Computed values

Calculations on orthorhombic ordered Sc0.25In0.375Al0.375N [Cmm2, no. 35] with LDA yield a formation energy of -1.31 eV atom⁻¹.